DFT results

[r2SCAN] hexagonal Cd2Bi [P6/mmm]: ⟨vF⟩ = 9.935 10⁵ m/s
[LDA (VWN)] rhombohedral SiSn [R-3m]: N(E) within ~0.2 eV of EF = 0.226 states/eV per atom, ⟨vF⟩ = 4.454 10⁵ m/s
[PBE] rhombohedral InGa3Sb4 [R3m]: mean atomic volume = 32 Å3/atom
[HSE06@PBE] tetragonal Sr2AgInO4 [P4/mmm]: calculated E_gap = 2.4 eV
[PBEsol] orthorhombic Pb2SbTaO6 [Amm2]: conduction-band effective mass = 0.60 m_0
[PET-OMat-S (machine-learned potential)] hexagonal SnGe [P63/mmc]: mean atomic volume = 25 Å3/atom
[SevenNet-0 (machine-learned potential)] Ta2GaAl [Pmmm] (remark: doubtful: it relaxed to a cell whose proportions differ from the given one's by over 8%): mean atomic volume = 17 Å3/atom
[GW (G0W0@PBE)] zinc-blende CuCl [F-43m]: calculated minimum direct band gap = 1.451 eV; vs lab value: band gap = 3.43 eV (zincblende, 4.2 K, direct)